DFT results

formula	symmetry	system	theory	result	lab value
YWC₂	P6₃/mmc, No. 194	-	GGA-PBE	E_form -0.1 eV per atom	-
AgInTe2	I-42d	-	r2SCAN meta-GGA	mass per unit volume 5.82 g/cm3; energy above the convex hull of competing phases -42 meV per atom; crystal binding energy relative to isolated atoms 2.83 eV per atom	density 6.12 g/cm³ (chalcopyrite, X-ray), cohesive energy 2.68 eV per atom (mass spectrometry)
Ba₄AsCl₅	Immm, No. 71	-	r2SCAN+rVV10	E_form -2.6 eV per atom	-
Pb₂Th₅O₁₂	C2/m, No. 12	-	GGA-PBEsol	E_form -3.3 eV per atom	-
double perovskite LiBa₂ReO₆	-	-	r2SCAN meta-GGA	high-frequency dielectric constant ε∞ (r2SCAN) 4.30	-
MnPdTe₂	P3̄m1, No. 164	-	r2SCAN meta-GGA	E_form -0.4 eV per atom	-
hexagonal MnFeP	P-62m	-	r2SCAN meta-GGA	E_form -0.5 eV per atom	-
CsCrMo₂O₈	P3̄m1, No. 164	-	r2SCAN+U	average volume per atom 19 Å^3/atom	-
Ca₂AlAsO₆	R3̄, No. 148	-	r2SCAN meta-GGA	average volume per atom 10 Å^3/atom	-
TaMoO4	C2/m	-	r2SCAN meta-GGA	E_form -2.5 eV per atom	-
PbMnF₆	R3̄m, No. 166	-	r2SCAN meta-GGA	mass per unit volume 6.15 g/cm3; energy above the convex hull of competing phases -121 meV per atom; crystal binding energy relative to isolated atoms 4.11 eV per atom	-
Na₃BiMg₂O₆	C2/m, No. 12	-	DD-r2SCANH with spin-orbit coupling	Eg^dir − Eg (DD-r2SCANH) 0.18 eV	-
RbCaCl3	R-3c	-	r2SCAN+rVV10	magnetic moment 0.0 μB per atom	-
1:2 ordered perovskite Ba₃MgTa₂O₉	-	ISPIN = 1	r2SCAN meta-GGA	calculated minimum direct energy gap 4.07 eV	-
AlSiTe3	R-3	-	HSE06 hybrid DFT	calculated minimum direct energy gap 1.95 eV	-
Cr₇B₁₀	Cmmm, No. 65	-	r2SCAN meta-GGA	average volume per atom 8 Å^3/atom	-
GdRhPd5Bi	P4/mmm	-	r2SCAN meta-GGA	magnetic moment 0.0 μB per atom	-
Sc₃NiAl₄Si	P6̄, No. 174	-	r2SCAN meta-GGA	magnetic moment 0.0 μB per atom	-
Ti₂Cu₃Al	P6₃/mmc, No. 194	-	r2SCAN meta-GGA	average volume per atom 14 Å^3/atom	-
CoTiAs₂O₆	I4̄2d, No. 122	-	r2SCAN+U	mass per unit volume 4.01 g/cm3	-
Eu2H3Cl	P-3m1	-	r2SCAN meta-GGA	average volume per atom 16 Å^3/atom	-
Co₂H	Pnnm, No. 58	transition: Curie	PBE linear response	Weiss constant θ from linear-response Jij 1836 K; magnon band width W_mag (linear-response method) 1027 meV	-
ordered Na₀.₅Li₀.₅BiO₂	C2, No. 5	-	r2SCAN meta-GGA	magnetic moment 0.0 μB per atom	-
Q-phase NaNbO₃	-	-	GGA-PBE	mass per unit volume 4.41 g/cm3; energy above the convex hull of competing phases 14 meV per atom; crystal binding energy relative to isolated atoms 5.99 eV per atom	NaNbO3 (orthorhombic, Pbcm): density 4.55 g/cm³
ordered Hf₀.₅Ti₀.₅Fe₂	F4̄3m, No. 216	-	r2SCAN meta-GGA	mass per unit volume 8.96 g/cm3; energy above the convex hull of competing phases -3 meV per atom; crystal binding energy relative to isolated atoms 5.19 eV per atom; DOS(EF) 0.59 per eV per atom	-
KNa2CuO2	I4mm	-	HSE06 hybrid DFT	calculated bandgap 3.3 eV	-
Li₄SrAs₂	R3̄m, No. 166	-	GGA-PBE	mass per unit volume 3.25 g/cm3; energy above the convex hull of competing phases -13 meV per atom; crystal binding energy relative to isolated atoms 2.87 eV per atom	-
Ni₂GaOF₅	Pmn2₁, No. 31	-	r2SCAN+U	magnetic moment 0.0 μB per atom	-
Hf2VF10	Pmmm	-	r2SCAN+U	magnetic moment 0.0 μB per atom	-
Sr3MgPbSn	Pmc21	-	HSE06 hybrid DFT	E_form -0.6 eV per atom	-
ordered MnCo₂Ge₀.₅Si₀.₅	P4/mmm, No. 123	-	GGA-PBE	maximum local magnetic moment 3.02 μ_B; magnetization 1.27 T; absolute DOS spin polarization at EF 100 %; lowest energy among non-FM spin configurations, referenced to FM 89 meV per magnetic atom	-
CsMnScTe₃	Cmcm, No. 63	-	r2SCAN+rVV10	average volume per atom 34 Å^3/atom	-